{"compound": "V_Ge near the SiO2/Si0.25Ge0.75(001) interface (Si0.25Ge0.75 strain-relaxed)", "system": "6.1 Å into the Si0.25Ge0.75 from interface 2, at a site bonded to 3 Ge + 1 Si", "method": "HISS", "remark": "one site in one model; one charge is only metastable; the same calculation in HSE06 missed its lab check", "transition level above valence band of Si0.25Ge0.75 (-3/-4) [eV]": 1.41}